{"formula": "amorphous form of Ga2O3", "case": "O atom (bonded to 3 Ga at 1.83 to 1.91 Å) (the 3rd highest in coupling of 5 such), quenched structure 5, no defects", "xc": "LAK on r2SCAN geometries", "remark": "such values missed their lab check; a learned potential made the glass", "nuclear quadrupole coupling constant C_Q of ¹⁷O [MHz]": 5.68}
{"formula": "amorphous indium gallium oxide with an atomic In:Ga ratio of 1:5", "case": "Ga atom (with a share of the trapped electrons; neighbours O at 1.92, 1.92 and 1.92 Å; H at 1.83 Å; nearest metal Ga at 2.45 Å; 1.28 Å from the defect) at an O vacancy holding one H (charge -1; as H on metal; the missing O was bonded to 1 In and 2 Ga; nearest metals Ga at 1.3 Å, Ga at 1.8 Å, In at 2.4 Å, Ga at 3.1 Å and Ga at 3.6 Å)", "xc": "LAK ΔSCF on r2SCAN geometries", "remark": "not checked against measurements; a learned potential made the glass; the structure isn't a minimum in HSE06; it may ionize in a larger cell; metals trap two of the electrons, and in HSE06 such forms are almost never as stable as charge +1; without the cell's charged background, about 0.2 eV higher per unit of positive charge", "Ga 2p binding energy relative to the average for gallium in the defect-free film [eV]": -1.40}
{"formula": "interstitial O near the interface of amorphous SiO2 on amorphous InGaZnO4 (model 2)", "case": "on the a-SiO2 side, 1.9 Å from interface 2, bonds: 1 O at charge +1, 1 In and 1 Si at charge -2", "xc": "HSE06", "remark": "one site in one model; includes a wider rearrangement of the stack; the defect moves or rebonds away from this site; not converged with the cell's size; this method missed its lab check", "ε(0/-2) − E_VBM, a-InGaZnO4 [eV]": 1.60, "E_CBM(a-InGaZnO4) − ε(0/-2) [eV]": 1.03, "ε(0/-2) − E_VBM, a-SiO2 [eV]": 2.43, "E_CBM(a-SiO2) − ε(0/-2) [eV]": 5.04}
{"formula": "HZO", "sg": "Pc, monoclinic", "case": "lanthanum–lanthanum defect pair (La(Zr)–La(Hf)), polar orthorhombic phase, Hf and Zr in alternate (001) planes, charge -1, spin 1/2, about C1 symmetry, nucleus: La with 8 O at 2.21 to 3.02 Å, part of the defect, 4.71 Å from the atom with the most spin", "xc": "HSE06", "remark": "this charge is never the stable one; the defect's images may have set the spin's place; the isotropic part lacks core polarization", "smallest-magnitude principal value of the ¹³⁹La hyperfine tensor [MHz]": 13.7, "principal ¹³⁹La hyperfine coupling of second-largest magnitude [MHz]": 13.8, "largest-magnitude principal value of the ¹³⁹La hyperfine tensor [MHz]": 58.9}
{"formula": "periodic bulk crystal of GaF3", "sg": "R-3c", "case": "etch reaction GaF3(s) + 2 THF(g) → GaF3(THF)2(g)", "xc": "rev-vdW-DF2//r2SCAN+rVV10", "remark": "only r2SCAN+rVV10 has a lab check's verdict", "net reaction energy per atom removed [eV]": 0.23}
{"formula": "the reaction Al(N(CH3)2)3* → Al(N(CH3)2)2* + N(CH3)2* on Al/Cu-terminated η2-CuAl(001) (axes b < c < a)", "xc": "harmonic transition-state theory on r2SCAN+rVV10//rev-vdW-DF2", "remark": "the same calculation in rev-vdW-DF2 missed its lab check on barriers", "log₁₀ of the forward rate constant k_f (s⁻¹) at 200 °C": 2.2, "log₁₀ of the forward rate constant k_f (s⁻¹) at 300 °C": 4.2, "log₁₀ of the forward rate constant k_f (s⁻¹) at 400 °C": 5.6, "log10 of the backward rate constant in site⁻¹ s⁻¹ at 300 °C and unit coverages": 3.7, "log10 of the reactive sticking probability at 300 °C": 0.0}
{"formula": "unsupported (101) nanosheet comprising 8 cationic layers of orthorhombic Pca21-ZrO2", "case": "polar axis ∥ c, biaxial strain ε = +1.5%, 1 × (OH⁻ on the +P face, H⁺ on the −P face) added per 38 Å² surface cell", "xc": "HSE06 on r2SCAN+rVV10 geometries", "remark": "not checked against measurements; the bare film is only metastable; sensitive to the arrangement of H", "Δ(E_vac − E_VBM) relative to the bare film (bulk VBM, mean of the two faces) [eV]": 0.12}
{"formula": "Pt3Ti", "sg": "Pm-3m", "case": "(111) surface, L12 structure, 15.8 Å slab, relaxed in the 1×1 cell, cut between atomic planes 2.26 Å apart, with Pt and Ti outermost on both sides, for the Ti atom 0.15 Å below the outermost atom", "xc": "r2SCAN", "vertical shift from the bulk lattice site (positive towards the vacuum) [angstrom]": -0.13, "lateral displacement relative to the bulk-terminated position [angstrom]": 0.00, "Bader charge [e]": 1.62, "d_min(Ti-Pt) [angstrom]": 2.689}
{"formula": "2×1-reconstructed diamond(001) surface, otherwise fully H-terminated", "case": "reaction H(g) + CH3* → CH4(g) (abstraction by a radical) at a surface C atom, H on an adjacent C, 1.01 nm² surface cell", "xc": "r2SCAN+rVV10", "Bader charge on the reacting H atom in the transition state [e]": -0.09}
{"formula": "GeH3-SiH3 + HF2⁻ + NH4⁺ reaction (aqueous, Ge-Si cleavage, SiGe cluster model)", "case": "1 M pre-complexed etchant, +3 explicit H2O, direct reaction, no adduct formed", "xc": "ωB97M-V/C-PCM//B3LYP-D4", "remark": "this method missed its lab check; the change with temperature is unreliable; ωB97M-V's barriers for Ge and SiGe are far above those from measured etch rates", "log10 of the pseudo-first-order Eyring rate constant per bond in s⁻¹ at 80 °C and 1 mol/L preassociated etchant": -13.5}
{"formula": "HBr adsorbed on the bare (110) facet of Cu", "case": "coverage 0.93 per nm², reacted: split into Br (on Cu) and H (on Cu), 1 Br-H bond opened", "xc": "r2SCAN+rVV10", "non-local van der Waals contribution to the adsorption energy [eV]": -0.20}
{"formula": "cubic perovskite strontium titanate", "case": "palladium at an interstitial site (Pd(i))", "xc": "r2SCAN", "Bader charge of the Pd atom in charge state +2 [e]": 0.76, "Bader charge of the Pd atom in charge state 0 [e]": 0.11}
{"formula": "hexagonal lanthanum oxide", "case": "carbon substitutional on oxygen (C(O)), net spin moment: 1 μB for charge -1, 0 μB for charge -2", "xc": "DD-r2SCAN + one-dimensional multiphonon theory with HSE06 coupling", "remark": "other routes probably dominate; depends on where the coupling is taken; such values missed their lab check badly, and real capture can be far faster", "electron trapping cross-section at 300 K, direct multiphonon mechanism, trap charge -1 before capture [cm²]": 1e-23}
{"formula": "orthorhombic Hf0.5Zr0.5O2 thin film between (111)-oriented TiN electrodes", "case": "Ti atom (bonded to 4 N at 2.02 to 2.11 Å and 1 O at 2.11 Å; 3.0 Å from the defect's centre; in the electrode's outer plane that the polarization points towards) at a Ti vacancy (in the electrode's outer plane that the polarization points towards) in a stack", "xc": "PBEsol ΔSCF on r2SCAN geometries", "remark": "atoms' shifts narrowly missed their lab check; one small model of the interface; atoms move off their sites; the stack's own moments are left out", "Fermi-level-referenced Ti 2p3/2 binding energy (calibrated with one measured line) [eV]": 455.02, "Ti 2p BE shift vs. the mean BE inside the defect-free electrode [eV]": -0.54, "Ti 2p initial-state shift with respect to the average binding energy in the electrode interior of the defect-free stack [eV]": -0.66, "screening term of ΔBE(Ti 2p) vs. avg. BE inside the electrode without the defect [eV]": 0.12}
{"formula": "bare monoclinic HfO2(-111)", "case": "reaction H2O → OH* + H* (dissociative adsorption), 1.31 nm² cell", "xc": "rev-vdW-DF2//r2SCAN+rVV10", "remark": "not checked against measurements", "energy change on reactant adsorption (adsorbed minus separated) [eV]": -1.31, "E(product) − E(separated reactants) [eV]": -1.24, "ΔE_rxn relative to the separated reactants, best site found [eV]": -1.50}
{"formula": "β-silicon nitride", "case": "vacancy–hafnium defect pair (v(N)–Hf(Si)), 3-fold Si-coordinated N site, mean distance 1.73 Å, total magnetic moment 1 μB for q = +2 and 0 μB for q = +1", "xc": "r2SCAN", "remark": "one charge is never the lowest (negative U); one vibration describes it poorly; one charge would lose its carrier to a band; such values missed their lab check", "effective phonon energy at charge +2, +2/+1 configuration coordinate [meV]": 21, "S_HR in charge state +1, from the geometry of charge state +2": 45, "effective phonon energy at charge +1, +2/+1 configuration coordinate [meV]": 34, "photoluminescence linewidth at 0 K for recombination of a conduction-band electron with the defect in charge state +2 [eV]": 0.49}
{"formula": "pristine Mo(110) slab", "case": "band of the bend of CH bonded to two C and two Mo (mixed with the C-C stretch of CH bonded to two C and Mo; C-C stretch of CH bonded to two C and two Mo; the 2nd highest in wavenumber of 7 such; one mode per cell) at the reacting site after the step RuCp2 → Ru(C5H5)* + C5H5*, in-plane cell area of 1.1 nm²", "xc": "r2SCAN+rVV10", "remark": "the product may have lower forms", "band composition (share of the assigned motion) [%]": 50}
{"formula": "regular O atom (as a self-trapping site) near the interface of amorphous Al2O3 on amorphous InGaZn4O7", "case": "2.5 Å into the amorphous InGaZn4O7 from interface 2, at a site bonded to 3 In, Fermi level at the VBM of amorphous InGaZn4O7", "xc": "HISS", "remark": "one site in one model; not checked against measurements", "energy to form charge state 0 from the neutral as-built site [eV]": 0.00}
{"formula": "trimolybdenum silicide", "sg": "Pm-3n, cubic", "case": "Ca impurity, chemical potentials bounded by the elemental phases or spontaneous vacancy formation, competing compounds not considered", "xc": "RPBE on r2SCAN geometries", "remark": "the same calculation in r2SCAN missed its lab check", "activation energy for Mo-vacancy-mediated diffusion at equilibrium under Mo-rich conditions, referenced to the most stable site [eV]": 4.40, "equilibrium activation energy for diffusion by the Mo vacancy mechanism, relative to its most stable site (Si-rich limit) [eV]": 3.99}
{"formula": "the gas-phase ligand exchange BCl(CH3)2 + Al(CH3)3 → B(CH3)3 + Al(CH3)2Cl", "xc": "ωB97M-V//ωB97X-D3(BJ)", "remark": "not checked against measurements", "298 K activation enthalpy for the singlet channel measured from the separated-reactant asymptote [kJ mol⁻¹]": -23.2}
{"formula": "activated complex in the gas-phase protolytic reaction between TiBr4 and PH3 that yields Ti(PH2)Br3 and HBr", "case": "singlet PES", "xc": "ωB97X-D3(BJ)", "magnitude of the imaginary wavenumber [cm⁻¹]": 656, "sum of Hirshfeld atomic charges Σq over the fragment from reactant 1 [e]": -0.09}
{"formula": "amorphous gallium zinc oxide with an atomic Ga:Zn ratio of 1:2", "case": "Zn atom (bonded to 4 O; 2.76 Å from the defect) at an O vacancy (charge +2; the missing O was bonded to 1 Ga and 3 Zn; nearest metals Zn at 2.5 Å, Zn at 2.7 Å, Zn at 2.8 Å, Zn at 2.9 Å and Ga at 3.0 Å)", "xc": "HSE06 on r2SCAN geometries", "remark": "such values missed their lab check; a learned potential made the glass; includes a lasting rearrangement of the glass", "nuclear quadrupole coupling constant C_Q of ⁶⁷Zn [MHz]": 37.0}
{"formula": "silicon-rich hydrogenated amorphous silicon nitride (SiN:H) with 13% H (modelled as Si52N56H16)", "case": "reaction Si-H + H2 → Si-H + H2 of one molecule with one Si-H bond, at one 1.5 Å bond picked for a low transition state, with the attacked Si bonded to 1 H, 1 N and 2 Si, and the leaving H to 1 Si", "xc": "r2SCAN+rVV10", "remark": "the glass is a bond-switching model", "ΔE_ZPE (free gas + empty glass → pre-reactive complex) [eV]": 0.18}
{"formula": "amorphous form of In2O3", "case": "In atom (bonded to 6 O; 3.56 Å from the defect) at an O vacancy with one H 2.8 Å away (charge -1; as H on metal; the missing O was bonded to 4 In; the metals nearest to the vacant site are In at 1.8 Å, In at 2.1 Å, In at 2.1 Å, In at 2.6 Å and In at 3.7 Å)", "xc": "r2SCAN", "remark": "not checked against measurements; a learned potential made the glass; it may ionize in a larger cell; metals trap two of the electrons, and in HSE06 such forms are almost never as stable as charge +1; without the cell's charged background, about 0.2 eV higher per unit of positive charge; with the core hole its sign may differ", "initial-state In 1s binding energy relative to the average for indium in the defect-free film [eV]": -0.03, "defect-induced initial-state shift in the In 1s binding energy of the same atom [eV]": 0.16}